Computed values

compound  symmetry  system  functional  remark  result
monoclinic ordered Si₃.₅Ge₀.₅C₃  Cm, #8  Al_Si (site 2 of 7), 14.3% Al substitution  GFN1-xTB (tight binding)  -  mean density of states in a window of roughly ±0.4 eV centred on E_F 0.158 states/eV per atom
trigonal In₂AlNSb₂  P3m1, #156  -  LAK  -  mean density of states in a window of roughly ±0.4 eV centred on E_F 0.154 states/eV per atom
rhombohedral ordered Hf₀.₅Zr₀.₅W₀.₅Mo₁.₅  R3m, #160  Re_Mo, site fraction 1/12  PBEsol  -  mean density of states in a window of roughly ±0.4 eV centred on E_F 0.546 states/eV per atom
Hf2S  P63/mmc  neutral C interstitial, 24-atom cell  PBEsol  -  mean density of states in a window of roughly ±0.4 eV centred on E_F 0.401 states/eV per atom
monoclinic MnCoBi₂Sb₂  Pm, #6  -  PBE  -  mean density of states in a window of roughly ±0.4 eV centred on E_F 0.599 states/eV per atom; spin polarization around the Fermi energy -22.01 %; maximum local spin moment 2.752 μ_B
WMoS2O2  Cmmm  -  r2SCAN  -  mean density of states in a window of roughly ±0.4 eV centred on E_F 0.539 states/eV per atom
Mo2CuNiAl8  P4/mmm  -  WC  -  mean density of states in a window of roughly ±0.4 eV centred on E_F 0.195 states/eV per atom
trigonal ordered Sn₀.₅Ge₀.₅  P3m1, #156  neutral Sn_Ge (site 1 of 3), periodic cell with 24 atoms  r2SCAN  -  mean density of states in a window of roughly ±0.4 eV centred on E_F 0.119 states/eV per atom
cubic SrZn₁₃  Fm3̄c, #226  neutral Znᵢ, periodic cell with 28 atoms  PBEsol  -  mean density of states in a window of roughly ±0.4 eV centred on E_F 0.218 states/eV per atom
monoclinic SrCa₂Cu₃O₆  P2/m, #10  N_O (site 1 of 2), site fraction 1/12  PBE  -  mean density of states in a window of roughly ±0.4 eV centred on E_F 0.325 states/eV per atom
tetragonal Au₂ZnSnTe₄  I4̄2m, #121  Al_Sn, site fraction 1/4  PBEsol  -  mean density of states in a window of roughly ±0.4 eV centred on E_F 0.254 states/eV per atom
TiSe2  -  Bi substituting for Ti in a sheet, 25% Bi  r2SCAN+rVV10  doubtful  mean density of states in a window of roughly ±0.4 eV centred on E_F 0.331 states/eV per atom